| crystal | space group | functional | remark | compression modulus [GPa] |
|---|---|---|---|---|
| CdMgS₄Zn₂ | I-42m | PBEsol | - | 68 |
| W2Ru6Al3Ga | I4mm | PET-MAD-S 1.6 (machine-learned potential) | - | 218 |
| Br₄CsLi₃ | Pm-3m | PBEsol | - | 19 |
| CoCs₂H₆K | Fm-3m | HSE06 | - | 23 |
| Cd₂MnS₃ | P6₃mc | PBEsol | not the ground state | 63 |
| CrNi₅ | Cmmm | PBEsol | - | 233 |
| Ag₃Al₅ | Cmm2 | EAM (force field) | - | 103 |
| RbZnAs | P63/mmc | PBEsol | - | 35 |
| AgW₅ | Cmmm | PET-OMat-S (machine-learned potential) | - | 251 |
| V4Si3Ge | R3 | HSE06 | - | 195 |
| In₇Pt₄Sn | P-43m | r2SCAN | - | 107 |
| Ca₂CdNSb | P4/mmm | HSE12 | - | 68 |
| AlBeSe₄Tl | I-4 | PBEsol | - | 41 |
| TaPt | P4/nmm | EAM (force field) | doubtful: it relaxed to a cell whose proportions differ from the given one's by over 8% | 191 |
| CaGePRh₂ | I4mm | PET-OMAD-S (machine-learned potential) | - | 120 |
| Al₈As₃N₅ | I-4m2 | PET-OMat-S (machine-learned potential) | - | 117 |
| V3PtN | Pm-3m | SevenNet-0 (machine-learned potential) | - | 239 |
| KPSr | F-43m | PET-OMat-S (machine-learned potential) | - | 29 |
| Cu₃SSe₃V | R3m | PET-OMAD-S+D3(BJ) (machine-learned potential) | - | 47 |
| TaZr2TiN4 | Pmm2 | PBEsol | - | 294 |
| Au₃HgMg₂Y₂ | I4mm | PBEsol | - | 78 |
| CrCdGaF6 | P312 | LDA+U | doubtful: it relaxed to a cell whose proportions differ from the given one's by over 8% | 42 |
| GaHfPt | P6₃/mmc | optB88-vdW | - | 160 |
| AuBa₂IO₂ | R-3m | PBEsol | - | 43 |